RPBE//rev-vdW-DF2 predicts that the Sc/Si-terminated ScSi(010) surface with a layer of adsorbed SiH (lattice parameters c < a < b) (surface cell area 1.16 nm²) (remark: not checked against measurements) has an integral formation energy per adsorbate at 0.9 nm⁻², SiH4(g)/H2(g) references of -0.56 eV, an integral formation energy per adsorbate at 3.4 nm⁻², SiH4(g)/H2(g) references of -0.32 eV, an integral formation energy per adsorbate at 4.3 nm⁻², SiH4(g)/H2(g) references of -0.16 eV, an integral formation energy per adsorbate at 6.9 nm⁻², SiH4(g)/H2(g) references of -0.05 eV, an integral formation energy per adsorbate at 8.6 nm⁻², SiH4(g)/H2(g) references of 0.00 eV and an integral formation energy per adsorbate at 10.3 nm⁻², SiH4(g)/H2(g) references of 0.05 eV.
HSE06 on r2SCAN geometries gives an O atom (bonded to 3 In and 1 Zn; 3.17 Å from the defect) at an O vacancy holding one H (charge -1; as H on metal; the missing O was bonded to 1 Ga and 3 Zn; nearest metals Zn at 1.8 Å, Zn at 1.9 Å, Zn at 2.0 Å, Ga at 3.0 Å and In at 3.3 Å) in amorphous InGaZnO4 (a-InGaZnO4) (remark: such values missed their lab check; a learned potential made the glass; it may ionize in a larger cell; metals trap two of the electrons, and in HSE06 such forms are almost never as stable as charge +1) a C_Q (e²qQ/h) of ¹⁷O of -3.43 MHz.
r2SCAN+rVV10 predicts that the reaction Mo(CO)6 → Mo(CO)5* + CO on AlN(0001) with every outermost Al atom capped, 75% by NH2 and 25% by NH3 (1.00 nm² supercell) (remark: not checked against measurements; the polar slab has an unscreened field) has a reaction energy from the separated reactants to the adsorbed products of 0.12 eV, a ΔE, separated reactants → separated products of 0.31 eV and an energy required to desorb the gaseous product of 0.19 eV.
HSE06+rVV10 on r2SCAN+rVV10 geometries gives single Cs adatom on a free-standing pristine 1T-HfSe2 monolayer (remark: not checked against measurements; may not be converged) an energy barrier for passing through the monolayer from the landing site of 7.70 eV.
PBEsol predicts that anatase TiO2 co-doped with 2 Al substituting for Ti and 2 interstitial H per 8 formula units (minimum-energy configuration among those examined, no residual stress, sp. gr. P21, anatase parent-cell axes (a ≤ b), monodomain at constant strain and 0 K) (remark: the same calculation in r2SCAN+rVV10 missed its lab check) has a Tr(ε_static)/3 of 30.2, a static dielectric constant ε0 in the a direction of 37.0, a static relative permittivity along the b axis of 37.0 and a zero-frequency relative permittivity for E ∥ c of 16.7.
scalar-relativistic Hartree-Fock gives an isolated pair of neutral V and Bi atoms (lowest electronic state found, spin-unrestricted) (remark: unlike r2SCAN's) a net number of unpaired spins at a separation of 0.5 Å of 2.
r2SCAN ΔSCF on r2SCAN+rVV10 geometries predicts that a surface Ru atom (bonded to 9 Ru, and to Xe of the adsorbate; level with the adsorbate-free surface's top heavy atom) beside reacted XeF2 (split into Xe (on Ru) and 2 × F (on Ru)) on bare Ru(0001) (coverage 0.99 per nm²) (remark: its lab check passed, but had no case like this; other products may be lower) has a Ru 3d5/2 binding energy (referenced to the Fermi level, calibrated to one measured line) of 279.62 eV, an EB(Ru 3d5/2) − EB(substrate Ru 3d5/2) of -0.37 eV, a Ru 3d5/2 XPS shift due to initial-state effects, measured from the substrate's own peak of -0.33 eV and a final-state (screening) contribution to the Ru 3d5/2 binding energy shift from the substrate line of -0.04 eV.
r2SCAN+rVV10 gives the etch step (*Si)3SiF + H(g) → (*Si)2SiHF + *Si• (H• breaking the Si-Si back bond) on Si(111), with one F on each top Si atom (1.15 nm² cell) (remark: its electronic state is in doubt) a new Si–H bond length in the product of 1.49 Å.
HSE06 on r2SCAN geometries predicts that a Ga atom (bonded to 4 O; 3.22 Å from the defect) at an O vacancy holding one H (charge -1; as H on metal; the missing O was bonded to 1 In and 2 Ga; nearest metals Ga at 1.7 Å, In at 1.8 Å, Ga at 2.3 Å, Ga at 3.2 Å and Ga at 3.3 Å) in amorphous 1:4:1 indium-gallium-zinc oxide (remark: such values missed their lab check; a learned potential made the glass; metals trap two of the electrons, and in HSE06 such forms are almost never as stable as charge +1) has a C_Q (e²qQ/h) of ⁷¹Ga of -13.5 MHz.
DD-r2SCAN gives Te replacing O in α-quartz silica (P3_221) (overall spin moment 1 μB when the defect charge is +3, 2 μB when it is +2) (remark: it has rearranged away from the named sites; an unsure charge correction) an E(3+/2+) - E_VBM of 1.98 eV and an E_CBM - E(3+/2+) of 8.60 eV.
r2SCAN + T-matrix and Boltzmann transport gives C on O's site in α-Al2O3 (R-3c) (charge -2, no free-carrier scattering, 1e20 defects/cm³, averaged over directions) (remark: this method missed its lab check on dopants that give free carriers; the defect's scattering is probably a little low; the change in the bonds probably reaches beyond the atoms calculated) a lattice thermal conductivity κL at 200 K of 60.9 W/(m·K), a lattice thermal conductivity κL at 400 K of 24.3 W/(m·K) and a lattice thermal conductivity κL at 600 K of 16.0 W/(m·K).
r2SCAN+rVV10 predicts that rutile-phase TiO2 containing 1 Al and 1 Ta in place of Ti atoms per 8 formula units (most stable configuration found, cell and ions fully relaxed, Cm symmetry, ideal rutile axes (a ≤ b)) (remark: this method missed its lab check; the cell is polar, so this may be a frozen ferroelectric's response; undoped rutile TiO2 comes out much too soft) has an a-axis soft-mode frequency of 116 cm-1, a frequency of the soft mode polarized along b of 116 cm-1, a soft-mode frequency (E ∥ c) of 116 cm-1, a fractional soft-mode contribution to ε_ion along a of 0.21, a Δε_soft/ε_ion along b of 0.21 and a soft-mode fraction of the ionic dielectric tensor component ε_ion,cc of 0.12.
PBEsol gives ZrO2 in the polar orthorhombic Pca2_1 structure with Y replacing 6.25% of the cations and O vacancies on 1.56% (compensating) and 3.12% (uncompensated) of the O sites (zero stress, single Zr30Y2O61 SQS, single domain, axis 1 ∥ long axis, axis 3 ∥ P (fluorite reference)) (remark: not checked against measurements) a piezoelectric charge constant d33 of -3.7 pm/V, a piezoelectric charge constant d31 of -0.2 pm/V, a piezoelectric charge constant d32 of -2.8 pm/V, a piezoelectric charge constant d15 of -1.4 pm/V, a piezoelectric charge constant d24 of 10.3 pm/V and an effective d33,f of a film clamped by its substrate, along c of -4.80 pm/V.
PBE0-D3(BJ)/SMD//B3LYP-D4 with 12 explicit outer waters gives [Cu(H2O)6]²⁺ + CH3O3S⁻ = [Cu(CH3O3S)(H2O)5]⁺ + H2O (aqueous) (ligand, in any protonation state: methanesulfonate) (remark: the same calculation in ωB97M-V/SMD missed its lab check; the method's mean absolute error on like measurements is 2.2 log units) a log K for binding at 25 °C of 3.4.
LDA on r2SCAN geometries predicts that shear displacement of 1/3[-1-123] across the (11-22) slip plane in hexagonal cadmium sulfide (P6_3mc) (slip between atomic layers separated by 1.34 Å) (remark: not checked against measurements) has an unstable stacking fault energy γ_usf with in-plane relaxation also allowed of 997 mJ/m².
rev-vdW-DF2 predicts that an acac adlayer on Al/Ir-terminated IrAl(110) (1.02 nm² cell, acac: acetylacetonate) (remark: not checked against measurements) has a mean formation energy per adsorbate at 1.0 per nm², referenced to CH4(g), H2O(g) and H2(g) of 3.87 eV, a mean formation energy per adsorbate at 2.0 per nm², referenced to CH4(g), H2O(g) and H2(g) of 3.84 eV and a mean formation energy per adsorbate at 4.9 per nm², referenced to CH4(g), H2O(g) and H2(g) of 4.88 eV.
ωB97M-V//ωB97X-D3(BJ) predicts that gaseous C6F5 (name: pentafluorophenyl radical) (remark: a ground state's spin is unsure; spin-contaminated) has an adiabatic ionisation potential (AIP) of 9.63 eV.
ωB97M-V/SMD//B3LYP-D4 predicts that the aqueous cleavage of the B-O bond of B(OH)2-OPO(OH)2 (a cluster model of borophosphosilicate glass) by HF with H3O⁺ (3 further explicit waters, etchant at 1 mol/L, its parts already together, associative path) (remark: this method missed its lab check) has an effective activation Gibbs energy at 25 °C (maximum rise above the lowest preceding minimum, reactants included) of 31.6 kJ mol⁻¹ and a log10 of the reaction rate per bond in 1/s from the Eyring equation at 25 °C with the preassociated etchant complex at 1 M of 7.3.
transition-state theory on optB88-vdW//r2SCAN+rVV10 predicts that the reaction Mo(CO)6 → Mo(CO)5* + CO* at a full inhibitor layer of CF3COOH (bound by CF3COOH → C2OF3* + O* + ½ H2; 3.4 per nm²) on bare (110) face of tungsten (1.48 nm² supercell, gas pressure 10 Pa) (remark: not checked against measurements; a higher saddle may lie on the way; the inhibitors move aside, over an unknown barrier; the product can fall back, so it assumes a further step that takes 1 s; with estimated vibrations) has a log10 of the net rate per site in s⁻¹ at 150 °C, for this reaction in the absence of competing ones of -14.5, a log10 of the net rate per site in s⁻¹ at 250 °C, for this reaction in the absence of competing ones of -14.7 and a log10 of the net rate per site in s⁻¹ at 350 °C, for this reaction in the absence of competing ones of -14.8.
r²SCAN gives polar Pca2₁ Hf0.5Zr0.5O2 with anion-site N at 3.12% and charge-compensating O vacancies at 1.56% of the O sites ((001) film, 0% biaxial strain, one Hf16Zr16O61N2 SQS) (remark: not checked against measurements) a computed energy gap (counting any defect levels) of 3.73 eV.
optB88-vdW//rev-vdW-DF2 predicts that *AlCl3 → *AlCl2 + *Cl over Ir(111) (remark: the same calculation in rev-vdW-DF2 missed its lab check) has an energy barrier for the surface reaction from the adsorbed initial state of 0.35 eV and a TS energy vs. gas-phase reactant of -1.69 eV.
ωB97X-D3(BJ) predicts that gaseous SeS2⁺ (doublet, rearranged, cation of: selenium disulfide) has a Hirshfeld charge q(Se) of 0.32 e, a per-atom S Hirshfeld charge of 0.34 e, a Se Hirshfeld spin population of -0.01 and a Hirshfeld spin density on each sulfur atom of 0.50.
r²SCAN gives Sn replacing Ta in trigonal ditantalum nitride (P-31m) a QTAIM atomic charge q(Sn) of 0.17 e, a magnetic moment on the Sn atom of 0.0 μB, a trace of the relaxation volume tensor of 4.5 Å^3, a closest Sn-N contact of 2.33 Å and a closest Sn-Ta contact of 2.90 Å.
transition-state theory on ωB97M-V//r2SCAN+rVV10 predicts that the reaction C5H7O2* + H2O → Hacac + OH* at a full inhibitor layer of acetylacetone (enol) (bound by Hacac + OH* → C5H7O2* + H2O; 2.0 per nm²) on amorphous TiO2 with 4.1 OH per 100 Å² of surface (1.46 nm² supercell, gas pressure 10 Pa) (remark: r2SCAN+rVV10 missed its lab check on layers' densities and losses; one patch of a glass that a learned potential made) has an Arrhenius activation energy referenced to the adsorbed state at 250 °C of 0.66 eV, a common logarithm of the forward reaction rate coefficient (per second, from the adsorbed state) at 250 °C of 5.7, a log10 of the reverse rate constant in s⁻¹ at 250 °C of 11.7, an Arrhenius desorption energy E_des of the gaseous product, T = 250 °C of 0.78 eV, a log10 of the desorption rate constant of the gaseous product in s⁻¹ at 250 °C of 10.9 and a decadic logarithm of the reaction probability per incident molecule at 250 °C of -6.0.
detailed balance with unit sticking on RPBE//rev-vdW-DF2 gives CH2NH* on NiSi(010) (Ni/Si termination, cell with b < a < c) (remark: the same calculation in rev-vdW-DF2 missed its lab check on binding energies) a desorption rate constant at 200 °C, log10(k/s⁻¹) of 0.7, a desorption rate constant at 300 °C, log10(k/s⁻¹) of 3.7 and a desorption rate constant at 400 °C, log10(k/s⁻¹) of 5.8.
r2SCAN+rVV10 gives polar orthorhombic (Pca21) HfO2 with Sr on 6.25% of the cation sites and compensating vacancies on 3.12% of the O sites ((111) layer strained biaxially by +2%, random alloy modelled by a single Hf30Sr2O62 SQS, no domain walls, long axis as 1 and polarization direction as 3, fluorite taken as the nonpolar reference) (remark: not checked against measurements; the polar phase is strongly distorted) a piezoelectric stress coefficient e33 of -1.05 C/m2, a piezoelectric stress coefficient e31 of -1.52 C/m2, a piezoelectric stress coefficient e32 of -1.89 C/m2, a piezoelectric stress coefficient e15 of -0.17 C/m2 and a piezoelectric stress coefficient e24 of 0.44 C/m2.
ωB97M-V//ωB97X-D3(BJ) gives the gas-phase dissociative electron attachment e⁻ + IrCl(OH) → Ir(OH) + Cl⁻ (remark: not checked against measurements) a thermodynamic threshold (T = 0 K) of 0.44 eV.
r²SCAN gives cubic titanium nitride (Fm-3m) (under [221] uniaxial tensile stress) (remark: past the first instability in r2SCAN) an energy relative to the unstrained structure at 15% tensile strain of 247.6 meV/atom, an energy relative to the unstrained structure at 17.5% tensile strain of 320.3 meV/atom, an energy relative to the unstrained structure at 20% tensile strain of 396.0 meV/atom, an energy relative to the unstrained structure at 22.5% tensile strain of 474.0 meV/atom, an energy relative to the unstrained structure at 25% tensile strain of 553.6 meV/atom and an energy relative to the unstrained structure at 27.5% tensile strain of 634.1 meV/atom.
r²SCAN gives an O atom (bonded to 1 Ga and 3 Zn at 1.82 to 2.02 Å) in amorphous 1:3:2 indium-gallium-zinc oxide (no defects, quench #2) (remark: such values missed their lab check; a learned potential made the glass) a C_Q (e²qQ/h) of ¹⁷O of -2.84 MHz and a quadrupole asymmetry parameter η of 0.30.
DD-r2SCAN predicts that W replacing Zr in monoclinic zirconia (overall spin moment 2 μB when the defect charge is 0, 3 μB when it is -1) (remark: such values missed their lab check) has an E_opt (vertical), electron photoionization to the conduction band from charge -1 of 2.22 eV.
HSE06-D3(BJ)//r2SCAN+rVV10 gives MoCl5 adsorbed on a full inhibitor layer of (dimethylamino)trimethylsilane (bound by SiMe3(NMe2) + H* → SiC3H9* + C2H7N; 3.9 per nm²), less one molecule per cell, on amorphous Ta2O5 with 4.7 OH per nm² (1.27 nm² cell) (remark: not checked against measurements; one patch of a glass that a learned potential made; the slab has a lower form) an energy of molecular adsorption, with negative values meaning bound of -0.68 eV.
HSE06 on r2SCAN geometries predicts that an O atom (bonded to 4 In; to 3 In without the defect; 3.78 Å from the defect) at an O vacancy (charge +2; the missing O was bonded to 4 In; nearest metals In at 2.2 Å, In at 2.3 Å, In at 2.3 Å, In at 2.7 Å and In at 3.6 Å) in amorphous In2O3 (a-In2O3) (remark: such values missed their lab check; a learned potential made the glass; includes a lasting rearrangement of the glass) has a C_Q (e²qQ/h) of ¹⁷O of 2.41 MHz.